Simulation summary

## MnNiCuTe₃ (P2₁/m, #11)
r2SCAN+rVV10 results
quadrupole coupling size (Ni): 4.79 MHz
highest NQR line (Ni): 2.42 MHz
field gradient Vzz (Mn): -1.38 ×10²¹ V/m²
field gradient's asymmetry (Mn): 0.30
quadrupole coupling size (Mn): 11.0 MHz
highest NQR line (Mn): 3.25 MHz

## CaZn3Sn4O12 (Im-3)
DFT-r2SCAN results
electron effective mass: 0.25 electron masses